1. P42/nmc-phase Hf0.5Zr0.5O2 whose cation sites are 6.25% Y and whose O sites are 1.56% vacant, the vacancies compensating the dopant, clamped to the polar phase's (001) plane at +3% biaxial strain, in its own lowest orientation, one quasi-random Hf15Zr15Y2O63 cell: r²SCAN+rVV10 (remark: not checked against measurements; the tetragonal cell is distorted, and is tetragonal only on average) tr(ε_∞)/3 4.66
2. polar orthorhombic ZrO2 (space group Pca2_1) with 6.25% of the cations replaced by Sc and 6.25% by V, stress-free, one quasi-random Zr28Sc2V2O64 cell: HSE06 (remark: not checked against measurements; the polar phase is strongly distorted) tr(ε_∞)/3 4.74
3. ZrO2, tetragonal, S.G. P42/nmc, cation sites 3.12% In and 3.12% Nb, stress-free, one quasi-random Zr30InNbO64 cell: LDA (remark: not checked against measurements) tr(ε_∞)/3 5.61
4. P42/nmc-phase Hf0.5Zr0.5O2 whose cation sites are 6.25% Mg and whose O sites are 3.12% vacant, the vacancies compensating the dopant, clamped to the polar phase's (111) plane at +2% biaxial strain, in its own lowest orientation, one quasi-random Hf15Zr15Mg2O62 cell: PBEsol (remark: not checked against measurements; the tetragonal cell is distorted, and is tetragonal only on average) tr(ε_∞)/3 5.17
5. P42/nmc-phase HfO2 whose cation sites are 18.8% Dy and whose O sites are 4.69% vacant, the vacancies compensating the dopant, stress-free, one quasi-random Hf26Dy6O61 cell: HSE06 (remark: not checked against measurements; the tetragonal cell is distorted, and is tetragonal only on average; nearer to cubic than to tetragonal) tr(ε_∞)/3 4.31
6. monoclinic P21/c Hf0.5Zr0.5O2 with 9.38% cation-site Mg doping and 4.69% of O sites vacant for charge compensation, stress-free, one quasi-random Zr15Hf14Mg3O61 cell: r2SCAN (remark: not checked against measurements) tr(ε_∞)/3 4.49
7. polar orthorhombic (Pca21) Hf0.5Zr0.5O2 with Se on 3.12% of the anion sites, stress-free, one quasi-random Hf16Zr16O62Se2 cell: PBEsol (remark: not checked against measurements) tr(ε_∞)/3 5.70
8. tetragonal (P42/nmc) HfO2 co-doped with Al on 6.25% and Sc on 6.25% of the cation sites, with compensating vacancies on 3.12% of the O sites, stress-free, one quasi-random Hf28Al2Sc2O62 cell: LDA (remark: not checked against measurements; the tetragonal cell is distorted, and is tetragonal only on average) tr(ε_∞)/3 5.02